InP$_2$O$_4$Br (P4/mmm) by hybrid DFT (HSE06) -> enthalpy of formation -0.85 eV atom⁻¹
MnTeF (P3m1) by hybrid DFT (HSE06) (remark: not the ground state; doubtful: it includes the strain energy of another functional's geometry) -> enthalpy of formation -1.42 eV atom⁻¹
SrZnSi (P6$_3$/mmc) by rev-vdW-DF2 -> enthalpy of formation -0.46 eV atom⁻¹
discandium carbide (Sc$_2$C) (R$\bar{3}$m) by MS2 (remark: doubtful: it includes the strain energy of another functional's geometry) -> enthalpy of formation -0.56 eV atom⁻¹
Ta$_2$V$_2$C$_3$ (R3m) by PET-MAD-S 1.6 (machine-learned potential) -> enthalpy of formation -0.60 eV atom⁻¹
ZrSnS$_4$ (P2/m) by rVV10 -> enthalpy of formation -1.04 eV atom⁻¹
Ca2RhCuGa (Imm2) by MACE-MPA-0 (machine-learned potential) -> enthalpy of formation -0.48 eV atom⁻¹
Sr$_4$AsSe$_2$I (P2/m) by MS2 (remark: doubtful: it includes the strain energy of another functional's geometry) -> enthalpy of formation -1.84 eV atom⁻¹
Co$_2$AsPO$_8$ (P$\bar{1}$) by r2SCAN+rVV10 -> enthalpy of formation -1.50 eV atom⁻¹
CSbO$_3$ (R$\bar{3}$m) by optPBE-vdW -> enthalpy of formation -1.28 eV atom⁻¹
Ag2SrCdCl6 (R3) by DFT (r2SCAN) -> enthalpy of formation -1.49 eV atom⁻¹
Li$_3$IrO$_4$ (Cmmm) by OFR2 (remark: not the ground state) -> enthalpy of formation -1.54 eV atom⁻¹